Simulation summary

## Pd5ZnSe (P4/mmm)
GGA-PBEsol results
minimum optical phonon frequency ω_min at the Γ point (imaginary modes negative): 87.17 cm-1

## W3MoO12 (Pmm2)
GGA-PBE results
remark: doubtful
hole effective mass (harmonic mean over directions): 1.684 m0

## InGa3P2Sb2 (R3m)
SevenNet-0 (machine-learned potential) results
minimum optical phonon frequency ω_min at the Γ point (imaginary modes negative): 34.99 cm-1

## ZrMoN2 (P-6m2)
r2SCAN meta-GGA results
mass density: 6.955 g/cm3
mean nearest-neighbor separation: 2.102 angstrom
cell parameter a: 3.641 angstrom
c lattice constant: 4.474 angstrom
average distance from the Zr site to its 4 nearest neighbors: 2.136 angstrom

## Al4N3P (Pm), +1.5% biaxial strain in the (001) plane, other dimensions held
PET-MAD-S 1.6 (machine-learned potential) results
strain energy E_s: 6.299 meV per atom
mean in-plane stress σ_∥ (positive = tensile): 5.273 GPa

## BaAl2ZrO6 (R32)
B3LYP results
calculated direct band gap: 4.900 eV

## InAlSn4C2 (P-6m2)
vdW-DF2 results
DOS at E_F: 0.333 states/eV per atom

## HfSnO4 (Cmmm)
GGA-PBE results
cell parameter a: 6.847 angstrom
b: 6.897 angstrom
c lattice constant: 3.223 angstrom
mass density: 7.882 g/cm3
mean nearest-neighbor separation: 2.093 angstrom

## pyrite-type zinc diselenide (Pa-3)
WC results
bulk modulus B_0: 77 GPa

## CoAgAl2 (P4/mmm), -1% biaxial strain in the (001) plane
GGA-PBEsol results
net magnetization: 0.11 μB per atom

## In4P2AsSb (I-42m)
GGA-PBE results
calculated E_gap: 0.00 eV

## In4PAsSb2 (P3m1)
GGA-PBEsol results
shear modulus (VRH average): 21.92 GPa
VRH-averaged elastic modulus E: 57.31 GPa
elastic constant C11: 79.80 GPa
elastic constant C12: 38.39 GPa
elastic constant C13: 28.03 GPa
elastic constant C33: 98.20 GPa

## CuInSn (I4mm)
MS2 results
remark: doubtful: it includes the strain energy of another functional's geometry
ΔH_f: 0.08 eV/atom

## In2AlNSb2 (C2/m)
PET-MAD-S 1.6 (machine-learned potential) results
shear modulus (VRH average): 10.50 GPa
VRH-averaged elastic modulus E: 29.05 GPa
Poisson's ratio (Voigt–Reuss–Hill average): 0.383
polycrystalline P-wave velocity: 3.097 km/s
shear sound speed (polycrystalline): 1.349 km/s
Θ_D (elastic): 155.9 K

## diamond cubic Si (Fd-3m)
CHGNet 0.3.0 (machine-learned potential) results
bulk modulus B_0: 70 GPa
measured: bulk modulus 98 GPa (cubic diamond, 298 K)

## γ-titanium monohydride (P4_2/mmc)
WC results
density of states within about 0.2 eV of the Fermi energy: 0.571 states/eV per atom
mean Fermi speed: 2.477 10⁵ m/s